Computed values

β-phase Si₃N₄(0001) with surface group densities of 6.0 nm⁻² (NH₂) and 6.0 nm⁻² (NH), reaction N-H* + SiMe3(NMe2) → N-SiMe3* + HNMe2 (first ligand exchange), 1.50 nm² surface cell | ωB97M-V//r2SCAN+rVV10 (remark: not checked against measurements) | adsorption energy before reaction, E(adsorbed) − E(separated) -0.55 eV | energy of reaction between isolated reactants and isolated products -0.41 eV | E_rxn with the gaseous product still adsorbed, relative to the separated reactants -0.74 eV | desorption energy of the gaseous product 0.34 eV
tetragonal SrTiO₃(001) exposing a bare TiO₂ surface plane, etch step *TiF2 + HF(g) → *TiF2-F + H (on 1 O) (HF splitting its H-F bond; once the site has reacted with 2 HF), 1.21 nm² surface cell | RPBE//r2SCAN+rVV10 (remark: not checked against measurements; the reference surface relaxed to a lower form) | E_ads of the reactant prior to reaction (more negative = stronger binding) -0.17 eV
(2×1)-reconstructed Si(100) surface with each dimer atom capped by a single F, etch step (*O)(*Si)(*SiF)SiF + HF(g) → (*Si)(*SiF)SiF2···*OH (HF adding across the Si-O back bond; O inserted in one of its back bonds), 1.18 nm² surface cell | RPBE//r2SCAN+rVV10 (remark: not checked against measurements) | E_ads = E(surface + reactant) − E(surface) − E(reactant) -0.01 eV | E(product) − E(separated reactants) 0.67 eV | reaction energy from separated reactants to product at the most favorable site found 0.50 eV
alpha-cristobalite SiO₂ (101) surface, single silanol coverage 4.9 /nm², reaction O-SiH3* + H2O2 → O-SiH2(OH)* + H2O (oxidant's insertion; following O-H* + SiH3(NiPr2) → O-SiH3* + HNiPr2; the grafted Si is bonded to one O of the surface), 1.63 nm² surface cell | RPBE//r2SCAN+rVV10 (remark: not checked against measurements) | adsorption energy before reaction, E(adsorbed) − E(separated) -0.25 eV | energy of reaction between isolated reactants and isolated products -4.54 eV | E_rxn with the gaseous product still adsorbed, relative to the separated reactants -4.80 eV | desorption energy of the gaseous product 0.26 eV
Ge(001)-2x1:Cl, reaction P(SiH3)3(g) + Cl* → P(SiH3)2* + SiH3Cl(g) (exchange with a surface group; the two bonds swap partners) at a surface Ge atom, 2.56 nm² surface cell | rev-vdW-DF2//r2SCAN+rVV10 (remark: not checked against measurements) | adsorption energy before reaction, E(adsorbed) − E(separated) -0.36 eV | energy of reaction between isolated reactants and isolated products -0.39 eV | E_rxn with the gaseous product still adsorbed, relative to the separated reactants -0.40 eV | desorption energy of the gaseous product 0.02 eV
4H-SiC (000-1) surface with all dangling bonds capped by H, reaction SiH2(g) + H* → SiH3* (insertion in a surface bond) at a surface C atom, 0.98 nm² surface cell | ωB97M-V//r2SCAN+rVV10 (remark: not checked against measurements; a structure isn't fully relaxed) | adsorption energy before reaction, E(adsorbed) − E(separated) -0.35 eV | energy of the product relative to the separated reactants -2.82 eV
Cl-covered Si(001)-2×1, reaction H2(g) + Cl* → H* + HCl(g) (exchange with a surface group; the two bonds swap partners) at a surface Ge atom next to Si, 2.36 nm² cell | HSE06-D3(BJ)//r2SCAN+rVV10 with a CCSD(T) cluster correction (remark: not checked against measurements) | adsorption energy before reaction, E(adsorbed) − E(separated) -0.04 eV
clean Si(001)-2×1, with one Ga atom in the nearest like top site that isn't bonded to the site, reaction GeH4(g) → GeH3* + H* (dissociative adsorption) at the two atoms of one dimer (bare Si and bare Si), 2.36 nm² cell | r2SCAN+rVV10 (remark: not checked against measurements) | adsorption energy before reaction, E(adsorbed) − E(separated) -0.43 eV | energy of the product relative to the separated reactants -2.41 eV